| Formula | System | Method | Remark | Energy of mixing from HfSSe and HfSTe as such sheets [meV/atom] |
|---|---|---|---|---|
| ordered HfSTe₀.₅Se₀.₅ | two-dimensional (2D) nanosheet | HSE06 hybrid DFT | doubtful: it includes the strain energy of another functional's geometry | -0.511 |